First-principles data

PdCu₄ (space group No. 12), (010)-oriented surface, 7.3 Å thin film; MEAM (force field); surface energy: 1.5 J/m²